Computed values

formula & symmetry & method & remark & mixing energy relative to CsPbCl$_{3}$ and CsPbBr$_{3}$ in the Pm-3m structure [meV per atom] \\
\hline
Br$_{2}$ClCsPb & #123 & DFT (PBEsol) & doubtful: the cell and its end members may not have kept one structure & 1.134 \\